Crystal	Space group	System	Theory	Result
GeSe	-	sheet	PBE	mean in-plane Young's modulus of the sheet 32.51 N/m
CdGeAs4P2	P-6m2	under 6 GPa	PBEsol	theoretical band gap 0.00 eV
ordered Cd0.5Zn0.5Se	P3m1	-	Stillinger-Weber (force field)	volume 25.1 Å³/atom
WIn8SSe6	P3m1	+2.25% shear deformation between [1-100] and [11-20]	rVV10	density of states within about 0.4 eV of the Fermi level 0.321 states/eV per atom; energy relative to the unstrained cell 0.565 meV/atom; shear stress 0.242 GPa